Simulation summary

optB88-vdW run on Pd in Fm-3m, As substituting for Pd, 1 in 27 finished: density of states within about 0.4 eV of the Fermi level = 1.616 states/eV per atom
DFT-HSE06 run on SnAs (tin arsenide), phosphorus-for-arsenic substitution in a sheet, 1 in 18 finished: computed widest gap near the Fermi level = 1.849 eV, computed gap between filled and empty levels = 1.849 eV